DFT results

Q: What does r2SCAN give for an O atom (bonded to 2 In, 1 Ga and 1 Zn; 3.83 Å from the defect) at an O vacancy (charge +2; the missing O was bonded to 1 In, 1 Ga and 2 Zn; nearest metals Ga at 2.3 Å, Zn at 2.3 Å, Zn at 2.5 Å, In at 2.6 Å and Zn at 3.1 Å) in a-InGaZnO (In:Ga:Zn = 3:2:1) (remark: such values missed their lab check; a learned potential made the glass)?
A: The electric quadrupole coupling constant C_Q of the O-17 nucleus is 2.15 MHz and the quadrupole asymmetry parameter η is 0.29.

Task: estimate the r2SCAN+rVV10 result for a wurtzite-phase Al0.67Sc0.33N(0001) layer between two molybdenum (110) contacts held at the same potential (8 cation planes thick, ordered alloy with zigzag chains of the rarer cation, bcc Mo strained to fit the film, abrupt single-domain model, with Pt in place of the metal of the electrode's first plane at its top interface, polarized away from the top interface, planes counted from the interface that the polarization points away from) (remark: not checked against measurements; an electrode reconstructed).
Answer: mean QTAIM charge of the cations in cation plane 7 2.22 e and mean QTAIM charge of the cations in cation plane 8 2.05 e

Q: What does PBEsol ΔSCF on r2SCAN+rVV10 geometries give for a surface O atom (bonded to Si, and to Si of the adsorbate; 0.1 Å above the adsorbate-free surface's top heavy atom) beside the adsorbed product of the step O-SiH2(NEt2)* + O3 → O-SiH(NEt2)(OOOH)* (earlier: SiH2(NEt2)2 binds at O-H and loses NEt2 as HNEt2) on OH-terminated α-cristobalite SiO2(101) bearing 4.9 single Si–OH groups per square nanometer (θ = 0.61 nm⁻²) (remark: its lab check passed, but had no case like this; the product may have lower forms)?
A: The BE(O 1s) relative to E_vac of the surface prior to adsorption (single-line experimental calibration) is 538.03 eV and the O 1s relative binding energy (substrate line set to zero) is 0.09 eV.

Q: What does r2SCAN+rVV10//rev-vdW-DF2 give for AlH3(N(CH3)3) adsorbed on Al-terminated θ-CuAl2(001) precovered with 3.3 (Cp) per nm² (1.83 nm² of surface per periodic cell) (remark: the same calculation in rev-vdW-DF2 missed its lab check on clean surfaces; the surface itself rearranges; an adsorbed state may be short-lived; the search may have missed a lower arrangement of the layer)?
A: The binding energy to the surface (negative if bound) is -1.05 eV.